{"compound": "aluminium nitride (AlN)", "system": "at 10 gigapascals", "method": "PBEsol+D3(BJ)", "bulk modulus [GPa]": 247, "lab value": "AlN (P63mc) at ambient pressure: bulk modulus = 200 GPa"}
{"compound": "SnHf2GeO8", "space_group": "P2/m", "method": "SevenNet-0 (machine-learned potential)", "bulk modulus [GPa]": 191}
{"compound": "CdTiCo6C2", "space_group": "P4/mmm", "method": "MACE-MPA-0 (machine-learned potential)", "bulk modulus [GPa]": 206}
{"compound": "ordered In0.5Ga0.5Te", "space_group": "P-6m2", "method": "PBE+D3(BJ)", "bulk modulus [GPa]": 25}
{"compound": "AgRu2Ti", "space_group": "P4/mmm", "method": "PET-MAD-S 1.6 (machine-learned potential)", "bulk modulus [GPa]": 165}
{"compound": "dicesium telluride (Cs2Te)", "space_group": "P6_3/mmc", "method": "PBEsol", "bulk modulus [GPa]": 14}
{"compound": "AlGa2ScN4", "space_group": "Pm", "method": "PET-OMAD-S+D3(BJ) (machine-learned potential)", "bulk modulus [GPa]": 178}
{"compound": "BiRuY", "space_group": "F-43m", "method": "SevenNet-0 (machine-learned potential)", "bulk modulus [GPa]": 84}
{"compound": "Mg2GeSiO6", "space_group": "R3", "method": "rigid-ion Morse (force field)", "bulk modulus [GPa]": 194}
{"compound": "CdAg2Li", "space_group": "Fm-3m", "method": "PBE", "bulk modulus [GPa]": 60}
{"compound": "AlSc3Ge", "space_group": "Pm-3m", "method": "LDA", "bulk modulus [GPa]": 69}
{"compound": "SnTiSr2O6", "space_group": "P4/mmm", "method": "MACE-MPA-0 (machine-learned potential)", "bulk modulus [GPa]": 155}